First-principles data

Formula & Case & Method & Remark & Cu 2p3/2 BE shift from the substrate signal [eV] \\
\hline
clean Cu$_{2}$O(111) surface & surface Cu atom (bonded to H and O; 0.8 Å below the adsorbate-free surface's top heavy atom) beside reacted trisilylamine (split into H8NSi3 (on Cu and O) and H (on Cu)), 0.81 nm⁻² coverage & HSE06 ΔSCF on r²SCAN+rVV10 geometries & its lab check passed, but had no case like this; another termination may be more stable; the surface is metastable, as it has a lower form; other products may be lower; less sure for a transition metal in a compound & 0.21 \\